Q: What does HSE06 on r²SCAN geometries give for a Zn atom (neighbours O at 1.97, 1.98, 1.99 and 2.01 Å; nearest metal Ga at 2.83 Å; 5.25 Å from the defect) at an O vacancy with one H 2.2 Å away (charge 0; as H on metal; the missing O was bonded to 4 Zn; the metals nearest to the vacant site are Zn at 1.5 Å, Zn at 2.3 Å, Zn at 2.9 Å, Zn at 3.1 Å and Zn at 3.2 Å) in amorphous indium gallium zinc oxide with an atomic ratio of In:Ga:Zn = 1:1:4 (remark: a learned potential made the glass; it may ionize in a larger cell; this form is never the stable one in HSE06)?
A: The s-like net spin within the atom's PAW radius is 0.006 electrons, the p-electron spin moment of the atom within its PAW sphere is 0.004 electrons and the on-site d spin population (PAW sphere) is 0.000 electrons.

Q: What does LC-ωPBE-D3(BJ)/SMD//B3LYP-D4 with no outer waters give for the aqueous conversion of [Mo(C6H4O2)(OH)2(H2O)2] (distorted octahedral, triplet, ligand bound by 2 phenolic O) to [MoO(C6H4O2)(H2O)2] (square pyramidal, singlet, ligand bound by 2 phenolic O) (balanced by liquid water; ligand, in any protonation state: catecholate) (remark: not checked against measurements)?
A: The ΔG⦵ at 25 °C is 26.0 kJ/mol.

Task: estimate the r²SCAN+rVV10 result for a surface C atom (bonded to 3 C, and to O of the adsorbate; level with the adsorbate-free surface's top heavy atom) beside reacted atomic O (turned into OH (with H from the slab, on C)) on diamond(100)-(2×1), with one H on each dimer atom (coverage 0.99 per nm²) (remark: other products may be lower).
Answer: shortest C–C bond length 1.54 Å, longest C-C bond distance 1.63 Å and r(C_surf–O_ads) 1.42 Å

Task: estimate the DD-PBE0 result for the Cl_O defect in a-In-Ga-Zn-O with a cation ratio of In:Ga:Zn = 2:1:2 (averaged across sites) (remark: a learned potential made the glass; not checked against measurements; a lower hop is often missed; one hop doesn't show how mobile it is; the sites that gave a value needn't be typical).
Answer: minimum single-hop activation energy for Cl migration, q = +1 1.36 eV

Task: estimate the HSE06 result for Ge_Si-Na_i in alpha-quartz SiO2 (charge 0, spin 1/2, about C1 symmetry, nucleus: O with 1 Si at 1.60 Å, 1 Ge at 1.91 Å and 1 Na at 2.41 Å, 1.91 Å from the atom with the most spin) (remark: this charge is never the stable one).
Answer: ¹⁷O isotropic hyperfine coupling constant -125 MHz, electron–nuclear dipolar coupling constant T for ¹⁷O (A∥ = A_iso + 2T) -28.4 MHz, ¹⁷O NQCC 4.16 MHz, nuclear quadrupole coupling asymmetry η 0.89, Voronoi atomic spin population ρ 0.175 electrons and spin-up minus spin-down s occupation in the atom's PAW sphere 0.015 electrons

Task: estimate the r²SCAN+rVV10 result for a (111)-oriented BaTiO3/BaSnO3 perovskite superlattice (3/1 periodicity in cation planes, stress-free cell, space group C2, pseudocubic frame with a ≤ b ≤ c) (remark: not checked against measurements).
Answer: cell parameter a 4.012 Å, unit cell parameter b 4.029 Å, unit-cell edge length c 4.029 Å, V per formula unit 65.12 Å^3, mean octahedron–anion–octahedron bond angle 176.5 deg and largest absolute difference between a cell angle and 90° 0.1 deg

Task: estimate the DD-r²SCAN result for Ga_Zn-W_In in InGaZnO4 in No. 10 (with an ordered cation distribution, In sublattice site surrounded by 6 O at 2.19 Å on average, net spin moment 1 μB when the charge is +3 and 2 μB when it is +2) (remark: the pair isn't bound at some charges; such values missed their lab check).
Answer: vertical photoluminescence energy for electron capture at charge +3 0.25 eV, vertical photoionisation energy for electron release from charge state +2 2.33 eV, vertical luminescence energy for valence-band hole capture, initial defect charge +2 1.75 eV and vertical valence-band-to-defect transition energy, initial charge +3 3.84 eV

Task: estimate the CCSD(T)//ωB97X-D3(BJ) result for the gas-phase dissociative electron attachment e⁻ + SeCl(NEt2) → Se(NEt2)⁻ + Cl (remark: not checked against measurements).
Answer: thermochemical threshold at 0 K 0.97 eV

Q: What does RPBE on r²SCAN+rVV10 geometries give for one Sr atom on free-standing single-layer 1H-MoS2 with 3 vacant S columns around one ring (remark: not checked against measurements)?
A: The energy barrier for passing through the monolayer from the landing site is 5.12 eV.

Task: estimate the HSE06 result for S-decorated O vacancy near the interface of amorphous SiO2 on amorphous InGaZnO4 (1.6 Å from interface 1 on the amorphous SiO2 side) (remark: one site in one model; shallow levels aren't counted).
Answer: most stable defect charge state with the Fermi energy at the amorphous InGaZnO4 valence-band edge 2 e and q at EF = E_CBM of amorphous InGaZnO4 0.00 e

Q: What does r²SCAN+rVV10 on rev-vdW-DF2 geometries give for an ordered monolayer of the carboxylic acid C7HF5O2 (R-COOH → RCOO* + H*, R = pentafluorophenyl, H* on a surface anion) on clean AlN(10-10) (molecular coverage 2.59 nm⁻², 2 per periodic cell) (remark: this kind of calculation missed its lab check; such changes were mostly too negative)?
A: The surface-dipole contribution to the work function change on coating (vacuum-level step, no band bending) is -0.80 eV.

Task: estimate the rev-vdW-DF2 result for N2H4 adsorbed on Mo(110) with a precoverage of 2.9 (CH3)3CN nm⁻² (periodic surface cell of 1.75 square nanometres) (remark: this method missed its lab check on clean surfaces).
Answer: binding energy to the surface (negative if bound) -1.15 eV

Q: What does r²SCAN give for interstitial Cu diffusion in wurtzite BeO in No. 186 (path: the lowest for long-range travel within one plane, charge 0) (remark: a rival form or path lies close; the supercell may bias an open shell's anisotropy; not checked against measurements)?
A: The minimum eigenvalue of ΔPij = Pij(saddle) − ⟨Pij(ground state)⟩, averaged over orientations, P being the elastic dipole tensor (positive for expansion) is -0.9 eV, the intermediate principal component of the activation elastic dipole, saddle point minus orientation-averaged ground state (positive if it expands the crystal) is -0.7 eV and the largest principal value of the saddle-point elastic dipole tensor relative to the orientationally averaged ground-state dipole tensor (positive for lattice expansion) is 6.1 eV.

Q: What does HISS give for the point defect V_As in B3 AlAs (total magnetic moment 1 μB for q = 0 and 0 μB for q = -1) (remark: one charge is never the lowest (negative U); such values missed their lab check)?
A: The vertical photoluminescence energy for electron capture at charge 0 is 0.24 eV, the vertical photoionisation energy for electron release from charge state -1 is 1.45 eV, the vertical luminescence energy for valence-band hole capture, initial defect charge -1 is 0.92 eV and the vertical valence-band-to-defect transition energy, initial charge 0 is 2.14 eV.

Q: What does r²SCAN-D4//ωB97X-D3(BJ) give for the reactant complex of the gas-phase insertion SnCl2 + GeH2 → Sn(GeH2Cl)Cl (singlet) (remark: not checked against measurements)?
A: The enthalpy at 298 K with respect to the infinitely separated reactants is -133.8 kJ/mol.

Q: What does ωB97M-V/SMD//B3LYP-D4 give for the reaction of Si(OH)3-NHSi(OH)3 (cluster model of silicon nitride) with HO2⁻ in water that cleaves the Si-N bond of the cluster while leaving the O-O bond of HO2⁻ intact (extra explicit waters: 3, etchant: 1 M, mechanism: associative) (remark: this method missed its lab check)?
A: The ΔG of the product complex vs. separated reactants (25 °C) is -43.1 kJ/mol.

Q: What does r²SCAN ΔSCF on r²SCAN+rVV10 geometries give for an N atom (bonded to 2 C and Zr, and to Si of the surface) of intact adsorbed Zr(NMe2)4 on (2×1)-reconstructed Si(100) surface with each dimer atom capped by one F (adsorbed at an areal density of 0.85/nm²) (remark: not checked against measurements; at best metastable, as a reacted form is lower)?
A: The change in N 1s binding energy from that of N bonded to 2 C and Zr in tetrakis(dimethylamino)zirconium vapour is 2.15 eV, the initial-state ΔBE of N 1s (reference: N bonded to 2 C and Zr in Zr(NMe2)4 vapor) is 3.55 eV and the ΔEFS, final-state part of the N 1s CLS referenced to N bound to 2 C and Zr in gaseous Zr(N(CH3)2)4 is -1.40 eV.

Task: estimate the PBEsol result for a (110)-oriented SrTiO3/SrHfO3 perovskite superlattice (alternating 2 and 2 cation layers, stress-free, SG Pc (No. 7), pseudocubic a ≤ b, single-domain, T = 0 K, clamped lattice) (remark: the same calculation in r2SCAN+rVV10 missed its lab check; the cell is polar, so this may be a frozen ferroelectric's response; omits the quantum motion that keeps real SrTiO3 non-polar).
Answer: out-of-plane dielectric constant between fields of ±1 MV/cm 66.4, P(1 MV/cm) − P(0) normal to the layers 5.79 μC cm⁻² and out-of-plane ESD at 1 MV/cm 2.88 J/cm³

Q: What does r²SCAN give for an In atom (bonded to 6 O; 3.41 Å from the defect) at interstitial H (charge -1; as H on metal; nearest metals In at 1.8 Å, In at 2.0 Å, In at 3.0 Å, In at 3.4 Å and Ga at 3.5 Å) in amorphous In-Ga-O with In:Ga = 2:1 (remark: not checked against measurements; a learned potential made the glass; usually not the lowest form at this charge; includes a lasting rearrangement of the glass; without the cell's charged background, about 0.2 eV higher per unit of positive charge; with the core hole its sign may differ)?
A: The In 1s binding energy shift without final-state effects, relative to the In average in the defect-free film is 0.09 eV and the In 1s BE shift (initial state only, same atom, defective minus pristine) is -0.12 eV.

Q: What does PBEsol give for Mo3Al in No. 223 (Cr3Si structure, sheared on the (001) plane in the [010] direction, all other stresses zero) (remark: not checked against measurements)?
A: The engineering shear strain γm corresponding to the stress maximum is 31.5 %.

Q: What does HSE06 give for the point defect La_Hf in o-HfO2 in No. 29 (total magnetic moment 3 μB for q = +2 and 2 μB for q = +1) (remark: the same atoms are lower as another defect; the spin is unsure)?
A: The mass-weighted lattice relaxation ΔQ between the +2 and +1 charge states is 3.18 amu^½ Å and the largest single-atom relaxation between charge states +2 and +1 is 0.28 Å.

Task: estimate the HSE06 on r²SCAN+rVV10 geometries result for rock-salt Zn0.67Mg0.33O doped with 8.33 at.% Ca (cation basis) (zero pressure, one Zn28Mg16Ca4O48 SQS) (remark: the same calculation in r2SCAN+rVV10 missed its lab check).
Answer: energy relative to the wurtzite-type (B4) structure 80.9 meV per formula unit

Task: estimate the r²SCAN result for I at a vacancy trap on the Al sublattice of RuAl in No. 221 (I coordination: 8 Ru + 6 Al).
Answer: net Bader charge of iodine 0.08 e and iodine atomic volume V from Bader partitioning 16.2 Å^3

Task: estimate the r²SCAN on HSE06 geometries result for Li_Ga-Si_Ga in monoclinic Ga2O3 (charge 0, spin 1/2, on the Ga site with 4 O at a mean 1.84 Å and the Ga site with 4 O at a mean 1.84 Å, about C1 symmetry, nucleus: Ga with 4 O at 1.83 to 1.87 Å, 3.34 Å from the atom with the most spin).
Answer: ⁶⁹Ga quadrupole coupling constant 16.0 MHz and Voronoi atomic spin population ρ -0.002 electrons

Task: estimate the PBEsol ΔSCF on r²SCAN+rVV10 geometries result for a surface Al atom (bonded to 4 O; 2.4 Å below the adsorbate-free surface's top heavy atom) beside reacted ZnEt2 (split into C2H5Zn (on O) and C2H5 (on Al)) on clean a-Al2O3 slab (adsorbed at an areal density of 0.90/nm²) (remark: its lab check passed, but had no case like this; one small patch, and a learned potential made the glass; other products may be lower).
Answer: Al 2p3/2 BE shift from the substrate signal 0.34 eV

Task: estimate the rev-vdW-DF2//r²SCAN+rVV10 result for the reaction N-H* + Sn(iPr)(NMe2)3 → N-Sn(iPr)(NMe2)2* + HNMe2 (first ligand exchange) on β-Si3N4(0001) surface with 6.0 NH2/nm² and 6.0 NH/nm² (computational cell spanning 1.50 nm^2) (remark: r2SCAN+rVV10 missed its lab check on barriers; includes a rearrangement after desorption).
Answer: overall activation energy (maximum energy increase from any state to any later state, including desorption) 1.08 eV

Q: What does rev-vdW-DF2//r²SCAN+rVV10 give for the etch step (*Ge)(*GeH)2Ge• + CH3F(g) → (*Ge)(*GeH)2GeF + CH3(g) (the dangling bond taking F from CH3F) on Ge(110), with one H on each top Ge atom (1.36 nm² cell) (remark: not checked against measurements)?
A: The E_ads of the reactant (negative if bound) is -0.17 eV, the reaction energy from separated reactants to separated products is 0.18 eV, the energy of reaction from infinitely separated reactants to surface-bound products prior to desorption is 0.04 eV and the desorption energy of the gas-phase product is 0.14 eV.

Q: What does CCSD(T)//ωB97X-D3(BJ) give for the dissociation of gas-phase TaF5(PH3) on electron capture into neutral F and a loose fragment complex of overall formula TaF4(PH3)⁻ (remark: not checked against measurements)?
A: The thermochemical threshold at 0 K is 4.41 eV.

Task: estimate the HSE06 result for Be on Ga's site next to Zn on Ga's site in wurtzite GaN in P63mc (net spin 1 μB at charge -1 and 0 μB at charge -2) (remark: the pair isn't bound at some charges; such values missed their lab check).
Answer: spectral width of the emission at T = 0 K (e⁻ capture, initial q = -1) 0.46 eV and PL band width W(0 K) for hole capture by the -2 state 0.31 eV

Task: estimate the HSE06 on r²SCAN geometries result for P-site Si at the 90° Ga-core Shockley partial in GaP in No. 216 (Burgers vector 1/6⟨112⟩, line along ⟨110⟩, glide plane (111), core structure: glide set, with the double-period reconstruction, one defect per 15.4 Å of line) (remark: not checked against measurements).
Answer: ground-state charge of the core-segregated defect with EF at the middle of the band gap 1 e, most stable charge state in the bulk with the Fermi level at mid-gap -1 e and bulk defect level (0/-1) above Ev 0.14 eV

Q: What does r²SCAN+rVV10 give for hydroxylated wurtzite ZnO(0001) (5.6 bridging OH per nm²) with adsorbed TaCl5 (coverage 0.92 per nm², reacted: split into TaCl4 (on O and Zn) and Cl (on Zn), 1 Ta-Cl bond opened) (remark: not checked against measurements; the slab has an unscreened polarization field; other products may be lower)?
A: The ΔE_ads, reactive, from the gas phase (exothermic < 0) is -4.99 eV.

Q: What does HSE06 give for the point defect Rh_Ti in Pb2ZrTiO6 in No. 160 (remark: less sure for a partly filled d or f shell; a charge may not be stable; the host's gap is unsure)?
A: The charge-state transition level (+/4+) referenced to the VBM is 0.24 eV and the charge-state transition level (+/4+) under the CBM is 3.68 eV.